At the HSE06 hybrid DFT level, platinum on the zirconium site in monoclinic ZrO$_2$ [P2$_1$/c] (charge +2, spin 1, about C1 symmetry, nucleus: Zr with 7 O at 2.06 to 2.26 Å, 4.33 Å from the atom with the most spin) (remark: a lower, rearranged state exists) shows an atomic spin population (Voronoi partitioning) of 0.002 electrons, a s contribution to the site's PAW-sphere spin magnetisation of 0.002 electrons and a p contribution to the site's PAW-sphere spin magnetisation of 0.001 electrons.

According to r²SCAN on HSE06 geometries, the titanium–nitrogen complex ($\mathrm{Ti_{Hf}}$–$\mathrm{N_{i}}$) in baddeleyite-type HfO$_2$ (charge 0, spin 1/2, about C1 symmetry, nucleus: O with 1 Ti at 1.94 Å and 2 Hf at 2.05 to 2.11 Å, 2.94 Å from the atom with the most spin) (remark: this charge is never the stable one) has an atomic spin population (Voronoi partitioning) of 0.017 electrons.

According to r²SCAN on HSE06 geometries, the aluminum–fluorine complex ($\mathrm{Al_{Si}}$–$\mathrm{F_{O}}$) in sinoite (Si$_2$N$_2$O) (charge -1, spin 1/2, about C1 symmetry, nucleus: Si with 1 O at 1.63 Å and 3 N at 1.71 to 1.73 Å, 3.1 Å from the atom with the most spin) (remark: this charge is never the stable one) has an atomic spin population (Voronoi partitioning) of 0.015 electrons.

At the HSE06 hybrid DFT level, ruthenium on the silicon site in 4H-SiC (4H polytype, charge +1, spin 1/2, on the hexagonal site of Si, about C1 symmetry, nucleus: Si with 4 C at 1.88 to 1.91 Å, 3.11 Å from the atom with the most spin) (remark: sensitive to the k-mesh) shows an atomic spin population (Voronoi partitioning) of 0.018 electrons, a s contribution to the site's PAW-sphere spin magnetisation of 0.003 electrons, a p contribution to the site's PAW-sphere spin magnetisation of 0.012 electrons and a d-orbital spin population in the atom's PAW sphere of 0.001 electrons.